Calculated properties

Task: estimate the HSE result for Cr replacing Ga in CuAu-I ordered In0.5Ga0.5As (P-4m2) (ordered alloy, ground-state structure in each charge state) (remark: not checked against measurements).
Answer: defect relaxation volume for q = 0 0.4 Å3, formation energy sensitivity to equibiaxial tensile strain in the (001) plane for the defect with charge 0, ∂E_form/∂ε -48 meV/%, lower limit over orientations of the formation energy vs. tensile strain slope, [100] uniaxial stress in the tetragonal setting, charge 0 -56 meV/% and maximum strain derivative of the defect formation energy over orientations, uniaxial tension along [100] of the tetragonal cell, charge state 0 8 meV/%

Task: estimate the RPBE//rev-vdW-DF2 result for the elementary step Si3H8* ⟶ SiH3SiH2* + SiH3* on NbSi2(10-12) (Si termination) precovered with 7.8 CH3/nm² (1.53 nm² surface supercell) (remark: the saddle has no imaginary mode on a rigid slab; the surface itself rearranges; the layer rearranges into a higher form than its reference, and a lower one may exist; may include a further rebuilding of the surface; further bonds break past the saddle).
Answer: transition-state energy relative to the gas-phase reactant 2.24 eV

Q: What does rev-vdW-DF2//r2SCAN+rVV10 give for the ligand transfer F* + AlCl2(CH3) → Cl* + AlFCl(CH3), which hands Cl to a top Sn atom (originally bonded to 5 O and 1 F) on rutile SnO2(110) fluorinated to a coverage of 9.3 F atoms/nm² (surface unit cell of 1.29 nm²) (remark: not checked against measurements; sensitive to the slab's thickness; the product has a lower form)?
A: The energy of reaction between the separated reactants and the separated products is 1.13 eV and the desorption energy of the volatile product is 2.67 eV.

Task: estimate the HSE06 on r2SCAN geometries result for an O atom (bonded to 3 In and 1 Ga at 1.88 to 2.30 Å) in amorphous InGaO_x (In/Ga = 3/1) (defect-free, melt-quenched sample 8) (remark: such values missed their lab check; a learned potential made the glass).
Answer: ¹⁷O quadrupole coupling constant (C_Q) -2.45 MHz

Task: estimate the r²SCAN result for the V_Ti–F complex in Ti5Si3 (P63/mcm) (minimum-energy V_Ti site, F neighbors: 5 Ti).
Answer: energy quantum of the softest of the three localised fluorine vibrations with the host held fixed 30 meV, intermediate ħω of the three localized F modes in a rigid host lattice 32 meV and vibrational quantum hν of F in a rigid host (stiffest of three modes) 35 meV

Task: estimate the r²SCAN result for F on O's site next to Hf on Si's site in α-quartz SiO2 (P3221) (net spin 1 μB at charge 0 and 0 μB at charge -1, in a metastable form at charge 0) (remark: one charge is never the lowest (negative U); it has rearranged away from the named sites; such values missed their lab check).
Answer: reorganisation energy λ for q = 0, starting at the q = -1 equilibrium geometry 1.82 eV and reorganisation energy λ for q = -1, starting at the q = 0 equilibrium geometry 2.96 eV

Task: estimate the r²SCAN result for Nb replacing Zr neighboring Ca replacing Zr in monoclinic ZrO2 (lowest-energy configuration for each charge state) (remark: the pair may not be bound; the supercell may bias an open shell's anisotropy; not checked against measurements).
Answer: dE_f/dε_∥ ((001) biaxial strain, tension positive, charge state -3, EF = E_VBM) -237 meV/% and formation energy strain slope, uniaxial tension ∥ [100], q = -3, EF − E_VBM = 0 -169 meV/%

Q: What does HSE give for an O antisite on the N site in sinoite (Si2N2O) (total spin moment of 0 μB in the -1 charge state and 1 μB in the -2 charge state, with a metastable structure in the -2 charge state) (remark: one charge is never the lowest (negative U); one charge would lose its carrier to a band)?
A: The ΔQ (-1/-2) is 3.88 amu^½ Å and the largest atomic displacement between the -1 and -2 charge states is 0.44 Å.